First-principles data

| compound | system | theory | remark | result |
|---|---|---|---|---|
| gaseous NMe2 | name: dimethylaminyl radical | binary-encounter-Bethe (BEB) theory on Hartree-Fock orbitals with an ωB97M-V threshold | not checked against measurements; its ionization threshold is unsure | σ_ion (total, electron impact, 10 eV) 0.0345 Å²; σ_ion (total, electron impact, 12 eV) 0.196 Å²; σ_ion (total, electron impact, 15 eV) 0.669 Å²; σ_ion (total, electron impact, 20 eV) 2.14 Å²; σ_ion (total, electron impact, 30 eV) 4.61 Å²; σ_ion (total, electron impact, 50 eV) 6.84 Å² |
| polar orthorhombic (Pca21) HfO2 with Er on 6.25% of the cation sites and compensating vacancies on 1.56% of the O sites | (001) film at 0% biaxial strain, one quasi-random Hf30Er2O63 cell | r²SCAN+rVV10 | - | mean BEC of Er 3.91 e; mean BEC of Hf 5.17 e; mean BEC of O -2.59 e |
| gaseous GeCl2(OH2)⁻ | doublet, in loosely held pieces, anion of: aquadichlorogermanium | ωB97X-D3(BJ) | - | Hirshfeld charge of the germanium atom -0.17 e; Hirshfeld net atomic charge on each chlorine -0.35 e; spin population (Hirshfeld) of the germanium atom 0.86; Hirshfeld spin density on each chlorine atom 0.07 |
| Heusler Ni₂NbSn | after r2SCAN structural relaxation | LAK | the lattice has imaginary phonons at 295 K in one or more functionals | Sharvin conductance per unit area through the (001) plane 0.599 ×10¹⁵ S/m²; Sharvin conductance per unit area through the (110) plane 0.604 ×10¹⁵ S/m²; Sharvin conductance per unit area through the (111) plane 0.634 ×10¹⁵ S/m² |
| amorphous phase of In-Ga-Zn-O with 1:1:4 cation stoichiometry | Zn atom (with a share of the trapped electrons; neighbours O at 1.96 and 1.97 Å; nearest metal Zn at 2.42 Å; 1.66 Å from the defect) at an O vacancy holding one H (charge -1; as H on metal; the missing O was bonded to 4 Zn; nearest metals Zn at 1.5 Å, Zn at 1.7 Å, In at 2.1 Å, Zn at 2.7 Å and Zn at 3.3 Å) | LAK on r²SCAN geometries | such values missed their lab check; a learned potential made the glass; it may ionize in a larger cell; metals trap two of the electrons, and in HSE06 such forms are almost never as stable as charge +1 | ⁶⁷Zn quadrupole coupling constant (C_Q) 38.8 MHz; η_Q 0.33 |
| decomposition of surface-bound HCN to surface-bound CN and hydrogen adatom on Rh(211) | - | rev-vdW-DF2 | - | C-H bond length in the transition state (breaking bond) 1.49 Å; ν_imag of the transition state (magnitude, slab frozen) 719 1/cm; Bader charge on the adsorbate in the transition state (net) -0.68 e; change in forward activation energy on including zero-point energy -0.15 eV |
| Hf-doped CaTiO₃ perovskite (4 Hf replacing Ti per 8 f.u.) | one SQS supercell relaxed to zero stress, P1 symmetry | PBEsol | not checked against measurements | softest optical mode frequency at Γ (40 atoms per cell, LO-TO splitting not included) 75 1/cm; highest optical phonon frequency at q = 0 (40-atom cell, no non-analytical correction) 815 1/cm |
| low-density amorphous InGaZnO₄ (4.75 g/cm³) | In atom (bonded to 5 O; 2.82 Å from the defect) at interstitial H (charge +1; as a hydroxyl; nearest metals Zn at 2.5 Å, Ga at 2.6 Å, Zn at 2.6 Å, In at 2.6 Å and In at 2.8 Å) | HSE06 on r²SCAN geometries | such values missed their lab check, which had only other elements; a learned potential made the glass | C_Q (e²qQ/h) of ¹¹⁵In 110 MHz |
| a-SiOCN containing 11 at.% H (Si₄₀O₄₀N₁₈C₁₀H₁₄ cell) | reaction Si-N + H2 → Si-H + H-N of one molecule with one Si-N bond, single representative site, bond length 1.73 Å, nearest neighbors 2 O, 1 N and 1 C for the attacked Si and 3 Si for the leaving N, Si–N–Si angles of 116° and 118° with the breaking bond | PBE0-D3(BJ) on r²SCAN+rVV10 geometries | not checked against measurements; the glass is a bond-switching model | E(pre-reaction complex) − E(empty glass) − E(free molecule) -0.17 eV |
| fluorinated wurtzite ZnO(10-10), with 11.9 F per nm² | surface Zn atom (bonded to 3 F and O, and to Cl of the adsorbate; 1.4 Å below the adsorbate-free surface's top heavy atom; Zn-F 1.94 to 2.03 Å, Zn-O 2.09 Å, Zn-adsorbate Cl 2.45 Å) beside reacted HfCl4 (split into Cl3Hf (on F, O and Zn) and Cl (on Zn)), coverage 0.75 per nm² | r²SCAN ΔSCF on r²SCAN+rVV10 geometries | its lab check passed, but had no case like this; the surface is metastable, as it has a lower form; its calibration, in a metal, may not carry over; other products may be lower | Zn 2p3/2 binding energy (referenced to the vacuum level of the adsorbate-free surface, calibrated to one measured line) 1028.35 eV |
| Hhfac adsorbed on Ir(111) | Hhfac: hexafluoroacetylacetone (enol) | r²SCAN+rVV10//rev-vdW-DF2 | the same calculation in rev-vdW-DF2 missed its lab check | chemisorption or physisorption energy (negative if bound) -2.37 eV; ΔE_form (ref. H₂O(g), CH₄(g), HF(g), H₂(g)) 8.19 eV |
| Ru(Me-amd)2(CO)2 adsorbed on Ru(10-15) | Me-amd: N,N'-dimethylacetamidinate | rev-vdW-DF2 | some starts fell apart, so it may be short-lived | maximum C-C bond length within the adsorbate 1.51 Å; largest Ru-C bond length inside the adsorbate 1.95 Å; largest C-O bond length inside the adsorbate 1.25 Å |